compound & case & theory & remark & result \\
\hline
the reaction Ir(acac)(CO)2* → Ir(CH3C(O)CC(CH3)O)(CO)2* + H* on Ir(111) & acac: acetylacetonate & rev-vdW-DF2 & - & d(C–H) at the transition state for the bond being cleaved 1.48 Å; ν_imag of the transition state (magnitude, slab frozen) 713 cm-1; transition-state net Bader charge of the adsorbate -0.16 e; ZPE correction to the forward barrier -0.19 eV \\
the reaction cyclo[CH(O)CHCHCHCHCH]* → cyclo[CCHCHCH(O)CHCH]* + H* on Mo(110) & - & rev-vdW-DF2 & - & d(C–H) at the transition state for the bond being cleaved 1.72 Å; ν_imag of the transition state (magnitude, slab frozen) 1013 cm-1; transition-state net Bader charge of the adsorbate -1.96 e; ZPE correction to the forward barrier -0.20 eV \\
the reaction Me-amd* → CH3NC(CH3)NCH2* + H* on Ru(10-15) & Me-amd: N,N'-dimethylacetamidinate & rev-vdW-DF2 & - & d(C–H) at the transition state for the bond being cleaved 1.54 Å; ν_imag of the transition state (magnitude, slab frozen) 991 cm-1; transition-state net Bader charge of the adsorbate -0.44 e; ZPE correction to the forward barrier -0.18 eV \\
CH3NCHC(CH2)O(ads) → CH3NCC(CH2)O(ads) + H(ads) on Ni-terminated δ-Ni2Si(100) (axes b < a < c) & - & rev-vdW-DF2 & - & d(C–H) at the transition state for the bond being cleaved 1.75 Å; ν_imag of the transition state (magnitude, slab frozen) 575 cm-1; transition-state net Bader charge of the adsorbate -1.65 e; ZPE correction to the forward barrier -0.16 eV \\
decomposition of adsorbed cyclo[CCCHCHCHCH] to adsorbed cyclo[CCCCHCHCH] and adsorbed H on Si-terminated tetragonal WSi2(112) & - & rev-vdW-DF2 & a much lower path may exist & d(C–H) at the transition state for the bond being cleaved 1.23 Å; ν_imag of the transition state (magnitude, slab frozen) 96 cm-1; transition-state net Bader charge of the adsorbate -1.97 e; ZPE correction to the forward barrier -0.16 eV \\
reaction acac* → CH3C(O)CHC(CH2)O* + H* on Si-terminated NiSi2(111) & acac: acetylacetonate & rev-vdW-DF2 & - & d(C–H) at the transition state for the bond being cleaved 1.57 Å; ν_imag of the transition state (magnitude, slab frozen) 945 cm-1; transition-state net Bader charge of the adsorbate -1.69 e; ZPE correction to the forward barrier -0.15 eV \\
the reaction (EtCp)* + O* → cyclo[C(CHCH3)CHCHCHCH]* + OH* on Co(0001) & - & rev-vdW-DF2 & - & d(C–H) at the transition state for the bond being cleaved 1.49 Å; d(H–O) at the transition state for the incipient bond 1.22 Å; ν_imag of the transition state (magnitude, slab frozen) 1460 cm-1; transition-state net Bader charge of the adsorbate -1.31 e; ZPE correction to the forward barrier -0.18 eV \\
reaction Rh(C2H4)2(Cp)* → Rh(cyclo[CCHCHCHCH])(C2H4)2* + H* on Rh(111) & - & rev-vdW-DF2 & - & d(C–H) at the transition state for the bond being cleaved 1.56 Å; ν_imag of the transition state (magnitude, slab frozen) 820 cm-1; transition-state net Bader charge of the adsorbate 0.08 e; ZPE correction to the forward barrier -0.13 eV \\
the reaction Ni(dmap)2* → Ni(CH3N(CH3)CH2C(CH3)O)(dmap)* + H* on Al/Ni-terminated NiAl(110) & dmap: 1-dimethylamino-2-propoxide & rev-vdW-DF2 & - & d(C–H) at the transition state for the bond being cleaved 1.67 Å; ν_imag of the transition state (magnitude, slab frozen) 795 cm-1; transition-state net Bader charge of the adsorbate -1.02 e; ZPE correction to the forward barrier -0.19 eV \\
surface reaction cyclo[CCH2CH2CHCHCHCH2CH](ads) → cyclo[CCCH2CH2CHCHCHCH2](ads) + H(ads) on IrAl(110) with mixed Al/Ir termination & - & rev-vdW-DF2 & - & d(C–H) at the transition state for the bond being cleaved 1.42 Å; ν_imag of the transition state (magnitude, slab frozen) 659 cm-1; transition-state net Bader charge of the adsorbate -0.88 e; ZPE correction to the forward barrier -0.07 eV \\
the reaction cyclo[C(CH2CH3)CH2CH2CH2CH]* → cyclo[C(CH2CH3)CH2CH2CHCH]* + H* on Ni(111) & - & rev-vdW-DF2 & - & d(C–H) at the transition state for the bond being cleaved 1.48 Å; ν_imag of the transition state (magnitude, slab frozen) 867 cm-1; transition-state net Bader charge of the adsorbate -0.25 e; ZPE correction to the forward barrier -0.13 eV \\
reaction Ni(iPr-amd)2* → Ni(CH3CH(CH3)NC(CH2)NCH(CH3)CH3)(iPr-amd)* + H* on Ni/Si-terminated NiSi(111) precovered with 2.6 Si per nm² & 1.54 nm² cell, iPr-amd: N,N'-diisopropylacetamidinate & rev-vdW-DF2 & - & d(C–H) at the transition state for the bond being cleaved 1.73 Å; ν_imag of the transition state (magnitude, slab frozen) 415 cm-1; transition-state net Bader charge of the adsorbate -1.04 e; ZPE correction to the forward barrier -0.17 eV \\
CH3CHCH2(ads) → CH3CHCH(ads) + H(ads) on CoSi2(110) with mixed Co/Si termination & - & rev-vdW-DF2 & the barrier may be too low, as DFT didn't follow the whole path & d(C–H) at the transition state for the bond being cleaved 1.92 Å; ν_imag of the transition state (magnitude, slab frozen) 112 cm-1; transition-state net Bader charge of the adsorbate -1.64 e; ZPE correction to the forward barrier -0.16 eV \\
the reaction cyclo[CH2CH2CH2CH2CH]* → cyclo[CH2CH2CH2CHCH]* + H* on Si-terminated hexagonal MoSi2(10-11) & - & rev-vdW-DF2 & - & d(C–H) at the transition state for the bond being cleaved 1.68 Å; ν_imag of the transition state (magnitude, slab frozen) 714 cm-1; transition-state net Bader charge of the adsorbate -0.97 e; ZPE correction to the forward barrier -0.19 eV \\
reaction Cu(acac)2* → Cu(CH3C(O)CHC(CH2)O)(acac)* + H* on Al-terminated θ-CuAl2(001) precovered with 1.6 acac per nm² & 1.83 nm² cell, acac: acetylacetonate & rev-vdW-DF2 & the surface itself rearranges; the layer rearranges into a higher form than its reference, and a lower one may exist & d(C–H) at the transition state for the bond being cleaved 1.67 Å; ν_imag of the transition state (magnitude, slab frozen) 979 cm-1; transition-state net Bader charge of the adsorbate -4.24 e; ZPE correction to the forward barrier -0.18 eV \\
decomposition C2H4* → CH2CH* + H* over Al-terminated γ-TiAl(110) & - & rev-vdW-DF2 & - & d(C–H) at the transition state for the bond being cleaved 1.51 Å; ν_imag of the transition state (magnitude, slab frozen) 1062 cm-1; transition-state net Bader charge of the adsorbate -1.98 e; ZPE correction to the forward barrier -0.14 eV \\
the reaction CH3N* → CH2N* + H* on Al/Co-terminated CoAl(110) & - & rev-vdW-DF2 & - & d(C–H) at the transition state for the bond being cleaved 1.49 Å; ν_imag of the transition state (magnitude, slab frozen) 688 cm-1; transition-state net Bader charge of the adsorbate -1.05 e; ZPE correction to the forward barrier -0.13 eV \\
the reaction CH3O* → HCHO* + H* on Al-terminated Al3Ta(110) & - & rev-vdW-DF2 & - & d(C–H) at the transition state for the bond being cleaved 1.49 Å; ν_imag of the transition state (magnitude, slab frozen) 846 cm-1; transition-state net Bader charge of the adsorbate -1.68 e; ZPE correction to the forward barrier -0.17 eV \\
the reaction CH2* → CH* + H* on Pt(111) & - & rev-vdW-DF2 & - & d(C–H) at the transition state for the bond being cleaved 1.35 Å; ν_imag of the transition state (magnitude, slab frozen) 371 cm-1; transition-state net Bader charge of the adsorbate -0.10 e; ZPE correction to the forward barrier -0.12 eV \\
reaction Cu(acac)* → Cu(CH3C(O)CHC(CH2)O)* + H* on Cu(111) & acac: acetylacetonate & rev-vdW-DF2 & - & d(C–H) at the transition state for the bond being cleaved 1.70 Å; ν_imag of the transition state (magnitude, slab frozen) 978 cm-1; transition-state net Bader charge of the adsorbate -0.48 e; ZPE correction to the forward barrier -0.21 eV \\